DFT results

When the band of the antisymmetric N-H stretch of weakly hydrogen-bonded NH2 bonded to Si (2 modes per cell) at the reacting site before the step N-H* + SiMe3Cl → N-SiMe2Cl* + CH4 on β-Si3N4(0001) with 6.0 NH2/nm² and 6.0 NH/nm² (1.5 nm² per periodic cell) is calculated with r2SCAN+rVV10 (remark: not checked against measurements), the out-of-plane IR intensity per cell is 7.3 km/mol.

When the band of the symmetric C-H stretch of CH2 bonded to C and N (2 modes per cell) at the reacting site after the step O-H* + Hf(NEtMe)4 → O-Hf(NEtMe)3* + HNEtMe on OH-terminated amorphous SiO2 (4.1 OH nm⁻²) (1.5 nm² per periodic cell) is calculated with rev-vdW-DF2 (remark: not checked against measurements; one small patch, and a learned potential made the glass; the product may have lower forms), the out-of-plane IR intensity per cell is 0.1 km/mol.

When the band of the Si-H stretch of SiH bonded to two Cl and Si (one mode per cell) at the reacting site after the step SiH2Cl2(g) → SiHCl2* + H* (at the two atoms of one dimer (bare Si and bare Si)) on clean Si(001)-2×1 (2.4 nm² cell) is calculated with GGA-PBEsol (remark: not checked against measurements; the product may have lower forms), the out-of-plane IR intensity per cell is 0.2 km/mol.

When the band of the twist of NH2 bonded to Al and Hf (mixed with the wag of NH2 bonded to Al and Hf; one mode per cell) at the reacting site after the step N-H* + Hf(NMe2)4 → N-Hf(NMe2)3* + HNMe2 on (NH2 + H)/AlN(10-10) at full coverage (one NH2 atop each surface Al, one H atop each surface N) (0.9 nm² per periodic cell) is calculated with GGA-PBEsol (remark: not checked against measurements; the product may have lower forms; rough, from few k-points), the integrated IR absorption intensity per cell, summed over both in-plane polarisations is 190 km/mol.

When the band of the bend of GeH bonded to three Ge (18 modes per cell) on H-passivated Ge(111) surface with one H bonded to each top-layer Ge (1.2 nm² per periodic cell) is calculated with rev-vdW-DF2 (remark: not checked against measurements), the out-of-plane IR intensity per cell is 0.0 km/mol.

When the band of the wag of OH2 bonded to Hf (mixed with the rock of OH2 bonded to Hf; the higher in wavenumber of 2 such; 3 modes per cell) on hydroxylated m-HfO2(-111) with 2.3 terminal OH, 2.3 bridging OH and 2.3 adsorbed H2O per nm² (1.3 nm² per periodic cell) is calculated with r2SCAN+rVV10 (remark: not checked against measurements), the out-of-plane IR intensity per cell is 220 km/mol.

We ran GGA-PBEsol on the band of the skeletal bend at CH bonded to two C (mixed with the skeletal bend at C bonded to three C; one mode per cell) at the reacting site after the step O-H* + Hf(MeCp)2Me(OMe) → O-Hf(MeCp)2(OMe)* + CH4 on hydroxyl-terminated α-Al2O3(0001) (15.3 μ-OH/nm²) (1.4 nm² per periodic cell) (remark: not checked against measurements; the product may have lower forms; rough, from few k-points) and found that its integrated IR absorption intensity per cell, summed over both in-plane polarisations is 0.1 km/mol.

We ran rev-vdW-DF2 on the band of the bend of OH bonded to two In (one mode per cell) at the reacting site before the step O-H* + HfCl4 → O-HfCl3* + HCl on hydroxylated bixbyite In2O3(111), with 3.4 bridging OH per nm² (1.8 nm² cell) (remark: not checked against measurements) and found that its out-of-plane IR intensity per cell is 0.1 km/mol.